formula, symmetry, system, theory, remark, result
breakup of free Sn(OH)3⁺ into the OH⁺ fragment ion and its neutral partner Sn(OH)2, -, -, ωB97M-V//ωB97X-D3(BJ), not checked against measurements, ΔE of dissociation at 0 K 6.67 eV
RhAs, "Pnma, #62", "r2SCAN structure, axes b < a < c", LAK + Boltzmann transport with a constant mean free path, the same calculation in r2SCAN missed its lab check; the mean Hall coefficient's sign depends on the scattering that is assumed, "normal Hall coefficient at 295 K (low field along a, negative for n-type conduction) -0.607 ×10⁻¹⁰ m³/C; low-field ordinary Hall constant at 295 K for a field applied along the b direction (positive if hole-like) -2.23 ×10⁻¹⁰ m³/C; ordinary weak-field Hall coefficient at 295 K with the field along the c axis (negative for electron-like carriers) -1.68 ×10⁻¹⁰ m³/C; orientationally averaged weak-field ordinary Hall coefficient at 295 K -1.50 ×10⁻¹⁰ m³/C"
pristine (001) facet of C54-type TiSi2, -, "C atom (bonded to 3 H and C; C-C 1.50 Å) of intact adsorbed acetylacetone (enol), coverage 0.64 per nm²", PBEsol ΔSCF on r²SCAN+rVV10 geometries, "not checked against measurements; the thin slab distorts; the surface is metastable, as it has a lower form; the hole is probably overscreened in this small cell; a charge-transfer final state, so the main line may lie higher", "core-level C 1s binding-energy shift (relative to C bonded to 3 H and C in gaseous Hacac, 1.50 Å from its heavy neighbour, after adding the adsorbate-free surface's work function) -1.36 eV"
clean m-HfO2(-111) surface with an adsorbed In_5 cluster, -, lowest heaped or upright form, r²SCAN+rVV10, -, "min. d(In–In), intracluster 2.92 Å; shortest interatomic distance to O in the surface 2.28 Å; qB(cluster) 0.64 e; net spin magnetization of the cluster by Hirshfeld partitioning 0.6 Bohr magnetons; cluster adhesion energy referenced to the unrelaxed gas-phase cluster in its supported shape (positive means bound) 3.66 eV"
bare (100) surface of TiN, -, "ordered monolayer of the alkyne C6H10 (R-C≡CH → RCC* + ½ H2, R = butyl), 3.2 molecules per nm², 2 per cell", BEEF-vdW on rev-vdW-DF2 geometries, not checked against measurements, energy of reaction per attached molecule starting from the unfunctionalised substrate and the gas (negative if downhill) -0.46 eV; WF of the uncoated surface 3.15 eV
the reaction CCCH2O* → CH2CC* + O* on Cu(111), -, -, RPBE//rev-vdW-DF2, -, transition-state energy relative to the adsorbed reactant 0.79 eV
GaN, -, "Li at the Ga position (Li_Ga), charge -2, atom: N with 3 Ga at 1.88 to 1.89 Å and 1 Li at 2.03 Å, 2.0 Å from the defect", HSE06 ΔSCF on r²SCAN geometries, such values missed their lab check, N 1s core-level shift (CLS) referenced to the ideal bulk crystal -1.82 eV
one Ir atom adsorbed on clean p(2×2)-reconstructed Ge(100) with asymmetric dimers, -, -, r²SCAN+rVV10, a lower site may have been missed, "shortest distance to an Ge atom at the transition state of the lowest-barrier hop 2.25 Å; perpendicular height at the transition state for the most favourable hop, referenced to the clean surface's highest atom 0.40 Å; Bader charge at the saddle point for the most favorable hop -0.61 e; magnitude of the adatom's Hirshfeld magnetic moment (spin only) at the easiest hop's transition state 0.46 Bohr magnetons"
aqueous cleavage of the Si-O bond of SiF2-O in the ring SiF2O(SiH2O)3 (a cluster model of SiO2) by water (helped by H3PO4), -, "3 further explicit waters, etchant at 1 mol/L, associative path", LC-ωPBE-D3(BJ)/SMD//B3LYP-D4, this method missed its lab check, "relative Gibbs energy of the post-reaction complex (25 °C, separated reactants as zero) 27.4 kJ/mol"
SiH2Cl2 on the (211) surface of rhodium, -, -, detailed balance with unit sticking on r²SCAN+rVV10//rev-vdW-DF2, the same calculation in rev-vdW-DF2 missed its lab check on binding energies; the slab's lower magnetic state isn't used, base-10 logarithm of the desorption rate constant in s⁻¹ at 200 °C 5.0; base-10 logarithm of the desorption rate constant in s⁻¹ at 300 °C 6.9; base-10 logarithm of the desorption rate constant in s⁻¹ at 400 °C 8.2
CH3 adsorbed on Mo(111), -, -, optB88-vdW//rev-vdW-DF2, the same calculation in rev-vdW-DF2 missed its lab check on binding energies, "harmonic ΔG_ads at 200 °C, 10 Pa -1.18 eV; harmonic ΔG_ads at 300 °C, 10 Pa -0.94 eV; harmonic ΔG_ads at 400 °C, 10 Pa -0.70 eV"
diamond cubic Si, Fd-3m, "C on Si's site next to N on Si's site, charge 0, spin 1/2, about C3v symmetry, nucleus: Si with 4 Si at 2.35 to 2.36 Å, 6.14 Å from the atom with the most spin, mean of 3 alike", PBEsol on HSE06 geometries, sensitive to the k-mesh; the isotropic part lacks core polarization, isotropic hyperfine interaction with the ²⁹Si nucleus -3.85 MHz; A_dip(²⁹Si) (A∥ = A_iso + 2A_dip) -1.34 MHz
C2H6 adsorbed on CsCl-type RuSi(110) with Ru/Si termination, -, -, rev-vdW-DF2, this method missed its lab check, "adsorption energy, with more negative values meaning stronger binding -0.25 eV; E_f (vs. CH4(g), H2(g)) 0.47 eV"
InGaZnO4 in the amorphous state, -, "15 O atoms (those within 4 Å of the defect) at an O vacancy holding one H (charge -1; as H on metal; the missing O was bonded to 2 In and 1 Zn; nearest metals In at 2.0 Å, In at 2.1 Å, Zn at 2.4 Å, Ga at 2.8 Å and Ga at 2.9 Å)", DFT-r2SCAN, "not checked against measurements; a learned potential made the glass; metals trap two of the electrons, and in HSE06 such forms are almost never as stable as charge +1; without the cell's charged background, about 0.2 eV higher per unit of positive charge", mean initial-state O 1s core-level shift (CLS) in binding energy vs. the same atoms without the defect 0.04 eV
4H-SiC, P63mc, "interstitial N next to interstitial N, 4H polytype, charge -1, spin 1/2, about C1 symmetry, nucleus: N with 1 C at 1.38 Å and 3 Si at 1.80 to 2.01 Å, part of the defect and with the most spin", DFT-HSE06, this charge is never the stable one, l = 1 component of the spin population in the atom's PAW sphere 0.287 electrons
regular Ga-O bond near the a-HfO2/a-InGaZnO4 interface, -, "1.4 Å into the amorphous InGaZnO4 from interface 1, total charge 0, reaction: among the atoms of Ga-O + H2, a step that breaks Ga-H, Ga-H and O-H and forms Ga-H, Ga-H and O-H", DFT-HSE06, one path at one site in one model; not checked against measurements, reaction energy -0.41 eV
"amorphous multicomponent oxide with In, Ga and Zn cations in a mole ratio of 2:2:1", -, "In atom (bonded to 5 O; 3.06 Å from the defect) at interstitial H (charge -1; as a hydroxyl; nearest metals Zn at 2.4 Å, In at 2.7 Å, In at 2.8 Å, Ga at 2.9 Å and In at 3.1 Å)", DFT-r2SCAN, "such values missed their lab check, which had only other elements; a learned potential made the glass; metals trap two of the electrons, and in HSE06 such forms are almost never as stable as charge +1; the sign means little, as η is near 1", ¹¹⁵In quadrupole coupling C_Q (eQV_zz/h) 247 MHz; electric field gradient asymmetry parameter 0.94
gaseous Ti(C5Me5)(OMe)3, -, name: trimethoxo(pentamethylcyclopentadienyl)titanium, ωB97M-V without VV10//ωB97X-D3(BJ), not checked against measurements, static electronic polarizability (αxx + αyy + αzz)/3 30.0 Å3
"amorphous multicomponent oxide with In, Ga and Zn cations in a mole ratio of 10:1:1", -, "In atom (bonded to 6 O at 2.03 to 2.64 Å), defect-free, quenched sample 3", LAK on r²SCAN geometries, "such values missed their lab check, which had only other elements; a learned potential made the glass", ¹¹⁵In quadrupole coupling C_Q (eQV_zz/h) -272 MHz
Cu2Al3, P-3m1, interstitial Cu, PBEsol + dilute-defect thermodynamics, not checked against measurements, low-temperature effective formation energy at exact stoichiometry 0.32 eV
dissociation of adsorbed Ta(N(CH3)2)4 into adsorbed Ta(N(CH3)2)3 and N(CH3)2 on Si-terminated TaSi2(10-12), -, -, harmonic transition-state theory on rev-vdW-DF2, this method missed its lab check on barriers, "200 °C forward rate constant, log10(k/s⁻¹) 7.3; 300 °C forward rate constant, log10(k/s⁻¹) 8.3; 400 °C forward rate constant, log10(k/s⁻¹) 9.0; log10 of the reverse rate coefficient in s⁻¹ per surface site at 300 °C, for unit coverages of the reacting species -8.0"
isolated Cr⁰–Hf⁰ atom pair, -, "lowest electronic state found, head-on collision, by centre-of-mass energy", scalar-relativistic CCSD(T), "not checked against measurements; lacks spin-orbit coupling, which matters here", distance of closest approach at 30 eV 1.259 Å; distance of closest approach at 100 eV 1.034 Å
"monoclinic ZrO2(-111), hydroxylated (4.5 bridging OH per nm²)", -, "reaction O-[C5H13O2Si]* + MoO2Cl2 → O-MoOCl2(O[C5H13O2Si])* at a full inhibitor layer of trimethoxy(propyl)silane (bound by Si(nPr)(OMe)3 + H* → SiC5H13O2* + CH4O; 2.3 per nm²), 1.33 nm² cell, gas at 10 Pa", transition-state theory on ωB97M-V//r²SCAN+rVV10, "not checked against measurements; from a constrained structure, not a true saddle; the true top may be higher; with estimated vibrations", log10 of the rate constant from the adsorbed state in s⁻¹ at 400 °C 5.8
β-Si3N4(0001) functionalized with NH2 at 6.0/nm² and NH at 6.0/nm², -, "band of the Hf-N stretch of N bonded to two C and Hf (mixed with the torsion of CH3 bonded to N; one mode per cell) at the reacting site after the step N-H* + HfCp(NMe2)3 → N-Hf(C5H5)(NMe2)2* + HNMe2, 1.5 nm² cell", r²SCAN+rVV10, "the product may have lower forms; less sure, as it couples to atoms that were held", relative weight of the specified vibration in the band 43 %